* gaseous WMe4, name: tetramethyltungsten: ωB97X-D3(BJ) Hirshfeld charge on the W atom 0.55 e, Hirshfeld charge on each methyl ligand -0.14 e, Hirshfeld spin population on the W atom 1.67, Hirshfeld spin population on each methyl ligand 0.08
* gaseous WF3(NH2)⁺, doublet, cation of: amidotrifluorotungsten: ωB97X-D3(BJ) Hirshfeld charge on the W atom 1.14 e, Hirshfeld charge on each F atom -0.11 e, Hirshfeld charge on the amido ligand 0.18 e, Hirshfeld spin population on the W atom 0.80, lowest Hirshfeld spin population on one F atom 0.03, highest Hirshfeld spin population on one F atom 0.09
* gaseous WF(OH)⁻, quartet, anion of: fluoro(hydroxo)tungsten: ωB97X-D3(BJ) Hirshfeld charge on the W atom -0.31 e, Hirshfeld charge on the F atom -0.36 e, Hirshfeld charge on the hydroxo ligand -0.33 e, Hirshfeld spin population on the W atom 2.87, Hirshfeld spin population on the F atom 0.06, Hirshfeld spin population on the hydroxo ligand 0.06
* gaseous WO2Br2, name: dibromodioxotungsten: ωB97X-D3(BJ) Hirshfeld charge on the W atom 0.71 e, Hirshfeld charge on each O atom -0.29 e, Hirshfeld charge on each Br atom -0.06 e